Computed values

ωB97M-V//ωB97X-D3(BJ) run on electron-impact cracking of GeH3(NCO) gas to GeH3⁺ + NCO + 2e⁻ (remark: not checked against measurements) finished: thermodynamic threshold (T = 0 K) = 12.03 eV
PBE0-D3(BJ)//ωB97X-D3(BJ) run on the gas-phase dissociative electron attachment e⁻ + Mo(CO)4(NH3) → Mo(CO)3(NH3)⁻ + CO (remark: not checked against measurements) finished: thermodynamic threshold (T = 0 K) = 0.83 eV
PBE0-D3(BJ)//ωB97X-D3(BJ) run on the gas-phase ion-pair formation e⁻ + CoF(OH) → Co(OH)⁺ + F⁻ + e⁻ (remark: not checked against measurements) finished: thermodynamic threshold (T = 0 K) = 9.99 eV
r²SCAN-D4//ωB97X-D3(BJ) run on gas-phase dissociative ionization e⁻ + nBu → nPr + CH2⁺ + 2 e⁻, parent molecule: butyl radical (remark: not checked against measurements) finished: thermodynamic threshold (T = 0 K) = 14.55 eV
CCSD(T)//ωB97X-D3(BJ) run on the gas-phase dissociative electron attachment e⁻ + C2H5I → CH3CHI⁻ + H, parent molecule: iodoethane (remark: not checked against measurements) finished: thermodynamic threshold (T = 0 K) = 3.24 eV
CCSD(T)//ωB97X-D3(BJ) run on gas-phase dissociative electron attachment e⁻ + ZrCpMe2 → ZrMe2 + Cp⁻ (remark: not checked against measurements; a ground state's spin is unsure) finished: thermodynamic threshold (T = 0 K) = 2.94 eV
B2GP-PLYP-D3(BJ)//ωB97X-D3(BJ) run on electron-impact fragmentation of IrFCl2 gas into the cation IrCl2⁺ and the atomic anion F⁻ (remark: not checked against measurements) finished: thermodynamic threshold (T = 0 K) = 9.71 eV
ωB97M-V//ωB97X-D3(BJ) run on electron-impact fragmentation of SbH2I gas into the cation SbH2⁺ and the atomic anion I⁻ (remark: not checked against measurements) finished: thermodynamic threshold (T = 0 K) = 7.70 eV
PBE0-D3(BJ)//ωB97X-D3(BJ) run on gas-phase dissociative ionization e⁻ + AsH2(NHtBu) → AsH2⁺ + NHtBu + 2 e⁻ (remark: not checked against measurements) finished: thermodynamic threshold (T = 0 K) = 11.93 eV
PBE0-D3(BJ)//ωB97X-D3(BJ) run on CH2NH2⁺ + CH2NH2 + 2e⁻ channel in electron ionization of gaseous H2NCH2CH2NH2, parent molecule: ethylenediamine finished: thermodynamic threshold (T = 0 K) = 9.41 eV
ωB97M-V//ωB97X-D3(BJ) run on gas-phase dissociative ionization e⁻ + TiCp2Cl → TiCpCl⁺ + Cp + 2 e⁻ (remark: not checked against measurements) finished: thermodynamic threshold (T = 0 K) = 10.36 eV
ωB97M-V//ωB97X-D3(BJ) run on gas-phase dissociative electron attachment e⁻ + InMe(nPr) → In(nPr) + CH3⁻ (remark: not checked against measurements) finished: thermodynamic threshold (T = 0 K) = 1.13 eV
B2GP-PLYP-D3(BJ)//ωB97X-D3(BJ) run on the gas-phase dissociative ionization e⁻ + WO2(OiPr)2 → WO(OiPr)2⁺ + O + 2 e⁻ (remark: not checked against measurements) finished: thermodynamic threshold (T = 0 K) = 13.95 eV
B2GP-PLYP-D3(BJ)//ωB97X-D3(BJ) run on gas-phase dissociative electron attachment e⁻ + InMe2(CH2SiMe3) → InMe(CH2SiMe3)⁻ + CH3 (remark: not checked against measurements) finished: thermodynamic threshold (T = 0 K) = 1.17 eV
CCSD(T)//ωB97X-D3(BJ) run on gas-phase dissociative ionization e⁻ + AsHEt → AsEt⁺ + H + 2 e⁻ (remark: not checked against measurements) finished: thermodynamic threshold (T = 0 K) = 11.37 eV
CCSD(T)//ωB97X-D3(BJ) run on dissociative electron capture by gaseous CClBr2 to give CClBr⁻ and atomic bromine (remark: not checked against measurements) finished: thermodynamic threshold (T = 0 K) = 0.42 eV